Simulation summary

When ordered Mg₄Ta₁.₅Nb₀.₅O₉ (space group P3) is calculated with HSE, the ΔH_mix relative to Mg₄Ta₂O₉ (P-3c1) and Mg₄Nb₂O₉ (P-3c1) is -0.153 meV/atom.